{"compound": "orthorhombic ZrCoH3 (zirconium cobalt trihydride)", "space_group": "Cmcm, orthorhombic", "method": "r²SCAN", "largest spin moment within a sphere [μB]": 1.17}
{"compound": "Ni3CoTe8", "space_group": "C2/m", "method": "r2SCAN+rVV10", "states at the Fermi level [per eV per atom]": 0.43}
{"compound": "tetragonal CsAc2PtO5", "space_group": "P4/mbm, tetragonal", "method": "r²SCAN", "net moment [μB per atom]": 0.00}
{"compound": "tetragonal LiCa2Pt4Ge3", "space_group": "P-4m2, tetragonal", "method": "r²SCAN", "states at the Fermi level per eV per atom of its element (Ca 3d)": 0.31, "states at the Fermi level per eV per atom of its element (Pt 5d)": 0.48, "states at the Fermi level per eV per atom of its element (Ge 4s)": 0.039, "states at the Fermi level per eV per atom of its element (Ge 4p)": 0.61}
{"compound": "rhombohedral MnTe2 (manganese ditelluride)", "space_group": "R-3m, rhombohedral", "method": "r2SCAN+rVV10", "states at the Fermi level [per eV per atom]": 0.45}
{"compound": "orthorhombic MnNi6Ga5", "space_group": "Cmmm, orthorhombic", "method": "r²SCAN", "resistivity times mean free path along worst axis [×10⁻¹⁶ Ω m²]": 15.1}
{"compound": "RbAgPtBr6", "space_group": "P312", "method": "HSE06", "computed least direct gap [eV]": 2.18, "computed band gap with spin-orbit coupling [eV]": 2.10, "computed least direct gap with spin-orbit coupling [eV]": 2.18}
{"compound": "hexagonal Sc3Mg3Rh2", "space_group": "P-62m, hexagonal", "method": "r²SCAN", "energy of formation [eV per atom]": -0.49}
{"compound": "tetragonal MnPt2Cu", "space_group": "I4/mmm, tetragonal", "method": "r²SCAN", "net moment [μB per atom]": 0.00}
{"compound": "Sc5Ru4Hg", "space_group": "P4/mmm", "method": "r²SCAN", "states at Fermi level with spin-orbit coupling [per eV per atom]": 0.54}
{"compound": "monoclinic Ti2Ta4C3P3", "space_group": "C2/c, monoclinic", "method": "r²SCAN", "plasma frequency [eV]": 3.83, "rms Fermi velocity [×10⁵ m/s]": 5.70, "resistivity times mean free path [×10⁻¹⁶ Ω m²]": 19.8, "lowest plasma frequency [eV]": 3.77, "highest plasma frequency [eV]": 3.94, "resistivity times mean free path along best axis [×10⁻¹⁶ Ω m²]": 19.6}
{"compound": "triclinic Cs2CdCr4O14·2H2O", "space_group": "P-1, triclinic", "method": "r²SCAN", "elastic constant (C45) [GPa]": 0.8, "elastic constant (C46) [GPa]": -1.7, "elastic constant (C56) [GPa]": -0.3}
{"compound": "cubic Pd3Zn", "space_group": "Pm-3m, cubic", "method": "r²SCAN", "colour CIELAB (L*)": 83, "colour CIELAB (a*)": -1, "colour CIELAB (b*)": 3, "colour CIELAB (C*)": 3}
{"compound": "CsZn4SbO7", "space_group": "P63mc", "method": "r²SCAN", "energy above hull [meV/atom]": 0.0, "cohesive energy [eV/atom]": 3.90, "density [g/cm³]": 6.27, "formation energy with spin-orbit coupling [eV/atom]": -1.668}
{"compound": "monoclinic RbAgMnCl6", "space_group": "C2, monoclinic", "method": "r2SCAN+U+rVV10 shifted to the HSE06 gap", "computed onset above band gap [eV]": 0.03, "onset of direct absorption at 10 per μm [eV]": 1.78, "direct absorption at 589 nm [per μm]": 1.8, "efficiency of an ideal solar cell 0.5 μm thick by direct absorption [%]": 26.6}
{"compound": "monoclinic AgZnGa5", "space_group": "C2/c, monoclinic", "method": "r²SCAN", "interband ε2 (0.5 eV)": 215, "interband ε2 (0.75 eV)": 146, "interband ε2 (1 eV)": 100, "interband ε2 (1.25 eV)": 71, "interband ε2 (1.5 eV)": 53, "interband ε2 (2 eV)": 29}
{"compound": "cubic HgCd7Te8", "space_group": "F-43m, cubic", "method": "HSE06", "computed band gap with spin-orbit coupling [eV]": 0.98}
{"compound": "Co3Mn3Nb2O16", "space_group": "P1", "method": "r2SCAN+U", "volume [Å³ per atom]": 10.6}
{"compound": "orthorhombic Ac2MnCrO6", "space_group": "Cmmm, orthorhombic", "method": "r2SCAN+U", "volume [Å³ per atom]": 12.4}
{"compound": "triclinic C8H14N4OS", "space_group": "P-1, triclinic", "method": "r2SCAN+rVV10", "electron density of states mass [m_e]": 8.1, "effective density of conduction states at 300 K [per cm³]": 5.7e+20, "distance to the next conduction band [eV]": 0.06, "hole mass [m_e]": 11, "hole density of states mass [m_e]": 13, "effective density of valence states at 300 K [per cm³]": 1.1e+21}
{"compound": "monoclinic Ba2AgTl3", "space_group": "Cm, monoclinic", "method": "r²SCAN", "field gradient Vzz (Ag) [×10²¹ V/m²]": 6.51, "field gradient's asymmetry (Ag)": 0.06}
{"compound": "trigonal Mg6RhPt2", "space_group": "P-3m1, trigonal", "method": "r²SCAN", "colour CIELAB (L*)": 80, "colour CIELAB (a*)": 2, "colour CIELAB (b*)": 1, "colour CIELAB (C*)": 3}
{"compound": "orthorhombic Nb12Al3Sb", "space_group": "Pmmm, orthorhombic", "method": "r²SCAN", "electrons per atom (filled shells, Sb 5p)": 3.4, "band centre from the Fermi level (filled shells, Sb 5p) [eV]": -4.18}
{"compound": "trigonal Ba3Pb2ThO9", "space_group": "P-3m1, trigonal", "method": "r²SCAN", "field gradient Vzz (Pb) [×10²¹ V/m²]": 3.69, "field gradient's asymmetry (Pb)": 0.00, "field gradient Vzz (Th) [×10²¹ V/m²]": -16.4, "field gradient's asymmetry (Th)": 0.00, "quadrupole coupling size (Th) [MHz]": 1234, "highest NQR line (Th) [MHz]": 370}
{"compound": "tetragonal Cs2NpCl4F2", "space_group": "I4/mmm, tetragonal", "method": "r2SCAN+U", "other spins edge below the valence band top [eV]": 0.93, "other spins edge above the conduction band bottom [eV]": 0.47}
{"compound": "cubic CaUF6", "space_group": "Fm-3m, cubic", "method": "r2SCAN+U", "magnetisation [T]": 0.13}
{"compound": "La2(SeO4)3", "space_group": "C2/c", "method": "r²SCAN", "electrons per atom (filled shells, O 2p)": 4.8, "band centre from the valence band top (filled shells, O 2p) [eV]": -1.94}
{"compound": "monoclinic Tl2Mn2TiSe4", "space_group": "C2/m, monoclinic", "method": "r²SCAN", "computed least direct gap [eV]": 0.52, "computed band gap with spin-orbit coupling [eV]": 0.45}
{"compound": "orthorhombic YAuZn2Al", "space_group": "Imm2, orthorhombic", "method": "r²SCAN", "volume [Å³ per atom]": 18.7}
{"compound": "monoclinic Cu4Au3Ga2", "space_group": "C2/m, monoclinic", "method": "r²SCAN", "nearest neighbours (Cu–Ga) [Å]": 2.50, "nearest neighbours (Au–Ga) [Å]": 2.61, "nearest neighbours (Cu–Au) [Å]": 2.66}
{"compound": "monoclinic Sc6P2SeS3", "space_group": "C2/m, monoclinic", "method": "r²SCAN", "volume [Å³ per atom]": 18.6}
{"compound": "12R-Rb2LiFeF6", "method": "r2SCAN+U", "energy of formation [eV per atom]": -2.98}